First-principles data

We ran WC on the (010) Pt5NiGe3 surface in Amm2 (film thickness 11.5 Å) and found that its density of states within about 0.2 eV of the Fermi level is 0.371 states/eV per atom.